monoclinic K2ThO3 (C2/m, no. 12) by r2SCAN → net magnetic moment 0.00 μB per atom
La3Pd4Zn4 (Immm) by r2SCAN → net magnetic moment 0.00 μB per atom
hexagonal Cu2Zn2S3 (P-6m2, no. 187) by r2SCAN → net magnetic moment 0.00 μB per atom
tetragonal AcCo2As2 (I4/mmm, no. 139) by r2SCAN (remark: the magnetic order is undecided) → net magnetic moment 0.40 μB per atom